## monoclinic In8TeS3Se4 (Pm), neutral vacant selenium site (Va_Se) (site 3 of 4), calculated in a cell of 32 atoms
HSE06+D3(BJ) results
calculated maximum gap around the Fermi energy: 0.885 eV
calculated highest occupied to lowest unoccupied eigenvalue gap: 0.885 eV

## Bi3InS6 (Cm), Si substituting for Bi (site 3 of 3), 1 in 9
DFT-HSE06 results
remark: doubtful: the k-mesh, or the interpolation on it, may be too coarse
calculated maximum gap around the Fermi energy: 1.265 eV
M_tot per cell: 1 Bohr magnetons

## trigonal In7GaSe8 (P3m1)
HSE06+D3(BJ) results
calculated maximum gap around the Fermi energy: 1.103 eV
calculated highest occupied to lowest unoccupied eigenvalue gap: 1.103 eV

## monoclinic PdTe2O5 (C2/c), neutral oxygen self-interstitial (O_i), calculated in a cell of 32 atoms
HSE12 results
calculated maximum gap around the Fermi energy: 1.874 eV
calculated highest occupied to lowest unoccupied eigenvalue gap: 1.874 eV

## tetragonal Zn2SnGeP4 (I-4), cadmium-on-zinc substitution (Cd_Zn) (site 2 of 2), 1 in every 10 substituted
DFT-HSE06 results
calculated maximum gap around the Fermi energy: 1.923 eV
calculated highest occupied to lowest unoccupied eigenvalue gap: 1.923 eV

## monoclinic WAlO4 (C2/m), tin-on-aluminum substitution (Sn_Al), 1 in every 8 substituted
r2SCAN+SOC results
remark: doubtful: the cells may differ in a second way, such as a distortion that only some of them made, so their differences needn't come from the stated change
calculated maximum gap around the Fermi energy: 1.325 eV
calculated highest occupied to lowest unoccupied eigenvalue gap: 0.000 eV

## tetragonal MgC2 (P42/mnm), palladium-on-magnesium substitution (Pd_Mg), 1 in every 16 substituted
DD-RSH-CAM results
remark: doubtful: the cell's symmetry or starting geometry may have kept it from a lower structure
calculated maximum gap around the Fermi energy: 4.386 eV
calculated highest occupied to lowest unoccupied eigenvalue gap: 4.386 eV

## HfZr3S8 (P2/m), Se substituting for S (site 2 of 4), 1 in 24
HSE06+D3(BJ) results
calculated maximum gap around the Fermi energy: 1.353 eV
calculated highest occupied to lowest unoccupied eigenvalue gap: 1.353 eV